1. LiCaCoH₆ (F4̄3m), +1% equibiaxial strain in (110): LDA calculated lowest direct band-gap energy E_dir 1.835 eV
2. Y2ZrAl6 (P6/mmm), on the lattice of Sc2ZrAl6: HISS calculated bandgap 0.0 eV